{"compound": "threefold-coordinated C with one dangling bond and three C neighbours, near the SiO₂/diamond(111) interface", "system": "0.9 Å into the diamond from interface 1", "method": "TASK", "remark": "one site in one model; one charge is only metastable; the same calculation in HSE06 failed its lab check on Si and SiC", "transition level above valence band of diamond (+1/0) [eV]": -0.61}